Computed values

formula, space group, case, theory, remark, result
wurtzite Al0.75Sc0.25N with La on 12.5% of the cation sites, -, "stress-free, one quasi-random Al30Sc12La6N48 cell, single domain", r2SCAN+rVV10, not checked against measurements, elastic constant C11 240 GPa; elastic constant C12 133 GPa; elastic constant C13 116 GPa; elastic constant C33 219 GPa; elastic constant C44 76 GPa
H/Cu(110) with 11.2 H atoms nm⁻² adsorbed on the originally clean surface, -, surface area of 0.72 nm² per cell, r2SCAN+rVV10, from a provisional projection, mean H-Cu ICOHP for added H bonded to 3 Cu -1.31 eV; average H–Cu ICOBI of added H atoms coordinated to 3 Cu 0.17
α-quartz silica, "P3221, #154", "Mg_Si center, charge -2, atom: O with 1 Si at 1.55 Å and 1 Mg at 1.90 Å, 1.9 Å from the defect", r²SCAN, -, ground-state partial charge on oxygen from Bader analysis -1.58 e; Bader charge difference Δq of O (defective minus pristine crystal) 0.04 e
gaseous MoCp2⁻, -, "doublet, anion of: bis(cyclopentadienyl)molybdenum", ωB97X-D3(BJ), -, Mo–C interatomic distance (central atom to ligand) 2.249 Å; θ(Cp-Mo-Cp) 180 deg
wurtzite GaN, P63mc, "B on Ga's site next to interstitial N, charge +2, spin 1/2, about Cs symmetry, nucleus: N with 1 B at 1.47 Å and 3 Ga at 1.98 to 2.12 Å, 2.41 Å from the atom with the most spin", HSE06, -, ¹⁴N HFC principal value A_ii (lowest in magnitude) 4.96 MHz; ¹⁴N HFC principal value A_ii (second largest in magnitude) 5.02 MHz; ¹⁴N hyperfine A-tensor eigenvalue with the largest absolute value 9.27 MHz; core-polarization correction to the ¹⁴N Fermi-contact hyperfine coupling -1.22 MHz
amorphous InGaZnO4 (cooled at 3 K/ps), -, "O atom (bonded to 2 In and 2 Ga; 3.97 Å from the defect) at an O vacancy (charge +2; the missing O was bonded to 2 In and 1 Ga; nearest metals In at 2.5 Å, In at 2.6 Å, Ga at 2.6 Å, Ga at 3.2 Å and Zn at 3.2 Å)", LAK on r2SCAN geometries, such values missed their lab check; a learned potential made the glass, ¹⁷O quadrupolar coupling constant C_Q -1.89 MHz
Ge2Si≡Si• center near the interface of HfO2/SiO2 with Si0.75Ge0.25(001) coherently strained to Si, -, "0.6 Å into the Si0.75Ge0.25 from interface 4, the lower (001) face of Si0.75Ge0.25 against SiO2, total charge 0, reaction: Si-H + HF → Si-F + H2", r²SCAN, one path at one site in one model; the products have a lower arrangement; not checked against measurements, relative energy of the final state (zero = neutral passivated site alone + HF gas) -0.41 eV
substitutional N at the O site in a-InGaZnO with In:Ga:Zn = 3:2:1, -, "where the host O had one 2.00 Å bond to Ga and three bonds to In of 2.15, 2.17 and 2.23 Å", HSE06, "a learned potential made the glass; not checked against measurements, and a related check on crystals missed; one site in one model", (+/-) defect level above the top of the valence band 1.41 eV
B at the Σ3 (112)[1-10] symmetric tilt grain boundary (coherent twin) in bcc Mo, -, segregant areal density 1.37 nm^-2, r²SCAN, this method missed its lab check, "minimum segregation energy over all sites, relative to the most stable bulk Mo site (negative if bound) -1.32 eV"
H-terminated Ru(0001) with one H atom in every fcc hollow, -, "aniline adsorbed, 1.01 nm² supercell, gas pressure 10 Pa", transition-state theory on rev-vdW-DF2//r2SCAN+rVV10, not checked against measurements, "log10 of the equilibrium fractional coverage of the molecular (non-dissociated) precursor state at 250 °C, ignoring its reactions -6.7"
TiF4 + SiCl4 → TiClF3 + SiCl3F (gas-phase ligand exchange), -, -, transition-state theory with Eckart tunneling on ωB97M-V//ωB97X-D3(BJ), not checked against measurements, log10 of the ratio of reaction rate to collision rate at 100 °C in the high-pressure limit -15.6; log10 of the ratio of reaction rate to collision rate at 200 °C in the high-pressure limit -13.3; log10 of the ratio of reaction rate to collision rate at 300 °C in the high-pressure limit -11.8; log10 of the ratio of reaction rate to collision rate at 400 °C in the high-pressure limit -10.7
reaction [Ce(HO2)(H2O)6]²⁺ ⇌ [Ce(HO2)(OH)(H2O)5]⁺ + H⁺ in aqueous solution, -, "ligand, in any protonation state: peroxide", ωB97M-V/SMD//B3LYP-D4 with 12 explicit outer waters, this method missed its lab check; the method's mean absolute error on like measurements is 1.6 log units, "−log K_a at 25 °C 8.4; standard free energy of reaction (ΔG°_r, 25 °C) 48.1 kJ mol⁻¹"
a free-standing (-111) film of 5 cation layers cut from monoclinic (P21/c) ZrO2, -, with 3 HCl taken up on each face per 44 Å² cell, r2SCAN+rVV10, the same calculation in HSE06 missed its lab check; sensitive to the arrangement of H; the k-mesh can miss a band edge, bulk-referenced ionization potential (average of the two surfaces) 8.77 eV
pristine W(110), -, "Mo atom (in Cl2Mo; bonded to 2 Cl, and to 4 W of the surface) of reacted MoOCl4 (split into Cl2Mo (on W), O (on W) and 2 × Cl (on W)), adsorbate coverage of 0.88 per nm²", r2SCAN on r2SCAN+rVV10 geometries, other products may be lower, "initial-state Bader charge of Mo (no core hole) 0.51 e; QTAIM charge of Mo in the presence of the core hole, including the hole's charge 0.16 e; screening electrons gained by the adsorbate with the core hole (Bader count, which overstates charge transfer) 1.29"
Cl-terminated Si0.5Ge0.5(100)-(2×1) (one Cl per dimer atom) after adsorption of 19.6 O atoms/nm², -, "removal of one surface atom as GeO(g), surface area of 1.23 nm² per cell", RPBE//r2SCAN+rVV10, "not checked against measurements; a rebuilt layer, which a real surface needn't reach; an upper bound; one random arrangement of the alloy", "lowest removal energy found among the sites, with any ligands supplied by the surface 1.86 eV"
H-free amorphous silicon oxycarbide with 9 at.% C (Si42C10O64 model), -, "reaction Si-O + NH3 → Si-NH2 + H-O of one molecule with one Si-O bond, selected typical bond: 1.66 Å, target Si coordination: 3 O and 1 C, leaving O coordination: 2 Si, bond angle at that O: 129°, reported for the reaction's final state", r2SCAN+rVV10, the glass is a bond-switching model, r(Si_attacked–O_leaving) 3.12 Å; d(Si–N) between the attacked atom and the N from the molecule 1.72 Å; distance of the transferred hydrogen atom from the molecule's nitrogen atom 1.48 Å; distance between the leaving O and the transferred H 1.01 Å
amorphous HfO2 with 6.7 OH per 100 Å² of surface, -, "reaction [C11H19O2]* + HfCp(NMe2)3 → NMe2* + [C11H19O2]Hf(C5H5)(NMe2)2* (HfCp(NMe2)3 = (cyclopentadienyl)tris(dimethylamido)hafnium) at a full inhibitor layer of 2,2,6,6-tetramethyl-3,5-heptanedione (enol) (bound by Hthd + OH* → C11H19O2* + H2O; 1.7 per nm²), less one molecule per cell,, 1.19 nm² supercell, gas pressure 10 Pa", transition-state theory on rev-vdW-DF2//r2SCAN+rVV10, "not checked against measurements; a product has no bond to the surface, and might desorb; from a constrained structure, not a true saddle; one patch of a glass that a learned potential made; with estimated vibrations", "log10 of the net rate per site in s⁻¹ at 150 °C, ignoring competing reactions -25.3; log10 of the net rate per site in s⁻¹ at 250 °C, ignoring competing reactions -21.3; log10 of the net rate per site in s⁻¹ at 350 °C, ignoring competing reactions -18.6"
SiH2Cl2* on Si-terminated CoSi2(111), -, -, rev-vdW-DF2, -, change in zero-point energy upon adsorption 0.02 eV; net Bader charge of the adsorbate -0.04 e; ΔΦ upon adsorption (1 adsorbate per 1.12 nm²) -0.17 eV; highest unscaled harmonic adsorbate frequency ω_max 2212 cm-1
gaseous Sb(SH)3, -, name: tris(sulfanyl)antimony, ωB97M-V//ωB97X-D3(BJ), -, Sb-centred 5p character of the orbital holding the additional electron in the structurally relaxed anion 68 %; S-centred 3p character of the orbital holding the additional electron in the structurally relaxed anion 30 %; rms radius of the added electron's orbital at the anion equilibrium geometry 2.2 Å
amorphous InGaZnO_x (In/Ga/Zn molar ratio 3/1/1), -, "O atom (bonded to 3 In and 1 Zn; 2.91 Å from the defect) at an O vacancy (charge 0; the missing O was bonded to 4 In; nearest metals In at 1.9 Å, In at 2.0 Å, In at 2.6 Å, In at 2.6 Å and In at 3.6 Å)", r²SCAN, such values missed their lab check; a learned potential made the glass, ¹⁷O quadrupolar coupling constant C_Q 1.31 MHz; asymmetry parameter of the nuclear quadrupole interaction 0.81
transfer of SiH3 from adsorbed cyclo[CH(SiH3)CHCHCHCH] to the Si-terminated (112) face of tetragonal MoSi2 to leave adsorbed Cp, -, -, r2SCAN+rVV10//rev-vdW-DF2, the same calculation in rev-vdW-DF2 missed its lab check; a much lower path may exist, energy barrier for the surface reaction from the adsorbed initial state 1.55 eV; TS energy vs. gas-phase reactant -0.25 eV
porous organosilica glass (SiCOH) with Me/Si = 2/3 (simulation cell: Si27C18O45H54), -, "one triplet O2 molecule, energetically preferred site in one glass model, centered 2.9 Å from the nearest atom of the unperturbed network, closest approach O–H at 2.65 Å, guest at rest", r2SCAN+rVV10, the glass is a bond-switching model; the search can miss sites where the gas takes an electron or reacts, harmonic wavenumber ν̃ of the highest-frequency guest mode in a rigid glass matrix 1640 cm-1; 2nd highest harmonic normal-mode frequency of the gas species with the glass network fixed 70 cm-1; 3rd highest harmonic frequency of the guest (host atoms fixed) 50 cm-1; 4th highest harmonic frequency of the guest (host atoms fixed) 40 cm-1; 5th highest harmonic frequency of the guest (host atoms fixed) 30 cm-1
NiAl, Pm-3m, S on Al's site, PBEsol, not checked against measurements, "relative formation energy of S (most stable site = 0) under extreme Ni-rich conditions, at which a native defect forms at no energy cost 0.00 eV; relative formation energy of S (most stable site = 0) under extreme Al-rich conditions, at which a native defect forms at no energy cost 0.86 eV; relative formation energy of S (most stable site = 0) at chemical potentials midway between the two limits 0.00 eV"
"dissociative (e,2e) reaction of gas-phase CH2CHO leading to neutral C2H3 and the O⁺ ion", -, parent molecule: vinoxy radical, r2SCAN-D4//ωB97X-D3(BJ), not checked against measurements, thermochemical threshold at 0 K 19.23 eV
gas-phase reaction Ru(cyclo[CHCHCHCHN])(EtCp) + SiF(OSiH3)3 → Ru(EtCp)F + Si(OSiH3)3(cyclo[NCHCHCHCH]), -, second reactant: a molecular model of a fluoride; surface modeled: silica, collision-limit rate theory on ωB97M-V//ωB97X-D3(BJ), "not checked against measurements; no saddle was found, and the real rate may be far lower", log10 of the upper-bound bimolecular rate constant in cm³/(molecule·s) at 100 °C (high-pressure limit) -41.0; log10 of the upper-bound bimolecular rate constant in cm³/(molecule·s) at 200 °C (high-pressure limit) -34.0; log10 of the upper-bound bimolecular rate constant in cm³/(molecule·s) at 300 °C (high-pressure limit) -29.5; log10 of the upper-bound bimolecular rate constant in cm³/(molecule·s) at 400 °C (high-pressure limit) -26.3
protonolysis reaction Rh(CH2CHCH2)3(g) + HCl(g) → Rh(CH2CHCH2)2Cl(g) + CH3CHCH2(g), -, -, ωB97X-D3(BJ), -, "singlet TS entropy relative to isolated reactants (T = 298 K, p = 1 bar) -149.2 J/(mol K); vibrational zero-point component of Δ‡H on the singlet PES referenced to the separated reactants 2.5 kJ mol⁻¹"
"(001) face of germanium (2×1 structure, rest of the surface covered with H)", -, "band of the antisymmetric Si-H stretch of SiH3 bonded to Ge (4 modes per cell) at the reacting site after the step Si2H6(g) → SiH3* + SiH3* (at the two atoms of one dimer (bare Ge and bare Ge)), in-plane cell area of 2.6 nm²", r2SCAN+rVV10, the product may have lower forms, minimum harmonic wavenumber among the band's modes 2211 cm-1; harmonic vibrational frequency of the band's highest mode 2217 cm-1
the gas-phase dissociation AlH2F⁺ → AlH2 + F⁺, -, -, ωB97M-V//ωB97X-D3(BJ), not checked against measurements, dissociation energy at 0 K 13.23 eV
the reaction cyclo[CCCHCHCH]* → CHCHCHCC* on Ni/Si-terminated NiSi(111) precovered with 13.0 Si per nm², -, 1.16 nm² cell, r2SCAN+rVV10//rev-vdW-DF2, the same calculation in rev-vdW-DF2 missed its lab check on clean surfaces' barriers; the surface itself rearranges, energy barrier for the surface reaction from the adsorbed initial state 2.37 eV; reverse activation barrier from the adsorbed product 1.24 eV; difference in gas-referenced transition-state energy between the covered and clean surfaces (covered − clean) 0.46 eV
gaseous CH3CHF, -, name: 1-fluoroethyl radical, binary-encounter-Bethe (BEB) theory on Hartree-Fock orbitals with an ωB97M-V threshold, -, maximum total electron ionization cross section σ_max 5.90 Å²
the aqueous cleavage of the Si-O bond of Si(OCH3)2(CH2CH2CH3)-OCH3 by acid hydrolysis with H3O⁺, -, "3 further explicit waters, etchant at 1 mol/L, associative path", LC-ωPBE-D3(BJ)/SMD//B3LYP-D4, "this method missed its lab check; probably too high, as the hydronium must stay beside the bond", Gibbs energy of activation at 25 °C taken as the largest increase from the reactants or any preceding minimum 88.8 kJ mol⁻¹; base-10 logarithm of the per-bond Eyring rate in s⁻¹ at 25 °C and an etchant concentration of 1 mol L⁻¹ -2.8
"CH3CCH adsorbed on the ScSi (010) face terminated by scandium and silicon (c axis shortest, b axis longest)", -, -, r2SCAN+rVV10//rev-vdW-DF2, the same calculation in rev-vdW-DF2 missed its lab check, "chemisorption or physisorption energy (negative if bound) -1.89 eV; formation energy (reference species: CH4(g), H2(g)) 3.42 eV"